Mg2Hg2S3Te (Pmmm) / SevenNet-l3i5 (machine-learned potential) / B0: 62 GPa
orthorhombic Pd3Sb2 (Ibam) / MACE-MPA-0 (machine-learned potential) / B0: 100 GPa
tetragonal RbBrF (I4/mmm) / SevenNet-l3i5 (machine-learned potential) / B0: 18 GPa
tetragonal Ag2NaPS4 (I-42m) / PET-OMat-S (machine-learned potential) / B0: 42 GPa
monoclinic V2NiS4 (C2/m) / r2SCAN (remark: doubtful: a missing or small moment may come from starting with too little spin, or none) / B0: 106 GPa
TiVMn4 (P-3m1) / SevenNet-0 (machine-learned potential) / B0: 229 GPa
orthorhombic K3RbI4 (Cmmm), using the RbTl3I4 cell parameters / r2SCAN / B0: 13 GPa
orthorhombic NiCoZr (Cmcm) / r2SCAN / B0: 182 GPa